Calculated properties

* interstitial N at the Σ3 (111)[1-10] symmetric tilt grain boundary in CsCl-type NiAl, 1.76 solute atoms per nm²: r2SCAN min. N-Ni interatomic distance, d_min 1.90 angstrom, min. N-Al interatomic distance, d_min 1.99 angstrom, Bader charge of the N solute -2.20 e, segregation-induced normal expansion of the grain boundary, relative to the undecorated boundary 0.05 angstrom